Calculated properties

With r2SCAN+rVV10, we obtain for the reaction SiH3CH3(g) + H* → SiH2CH3* + H2(g) (exchange with a surface group; the two bonds swap partners) at a surface Ge atom on H/Ge(001)-(2×1) (A = 2.56 nm² per surface cell) a Si-Ge distance at the transition state (a bond that the reaction forms) of 3.02 Å, a H-H distance at the transition state (a bond that the reaction forms) of 0.90 Å, a Si-H distance at the transition state (a bond that the reaction breaks) of 1.75 Å, a Ge-H distance at the transition state (a bond that the reaction breaks) of 2.09 Å and a lower bound on the transition state's imaginary frequency of 816 cm-1.